amorphous InGaZnO4, Zn atom (bonded to 4 O; 2.27 Å from the defect) at an O vacancy holding one H (charge +1; as H on metal; the missing O was bonded to 1 Ga and 2 Zn; nearest metals Ga at 1.7 Å, Zn at 2.2 Å, Zn at 2.3 Å, Ga at 3.2 Å and Ga at 3.4 Å) by r2SCAN (remark: not checked against measurements; a learned potential made the glass; without the cell's charged background, about 0.2 eV higher per unit of positive charge; with the core hole its sign may differ) → initial-state Zn 1s binding-energy shift (relative to its element's mean in the defect-free film) 0.69 eV, initial-state Zn 1s binding-energy shift (relative to the same atom without the defect) 0.99 eV
amorphous In-Zn oxide (In:Zn = 1:3), Zn atom (bonded to 3 O; to 4 O without the defect; 2.44 Å from the defect) at an O vacancy (charge 0; the missing O was bonded to 1 In and 3 Zn; nearest metals Zn at 1.7 Å, Zn at 1.8 Å, In at 2.0 Å, Zn at 2.4 Å and In at 3.3 Å) by r2SCAN (remark: not checked against measurements; a learned potential made the glass; with the core hole its sign may differ) → initial-state Zn 1s binding-energy shift (relative to its element's mean in the defect-free film) 0.89 eV, initial-state Zn 1s binding-energy shift (relative to the same atom without the defect) 0.79 eV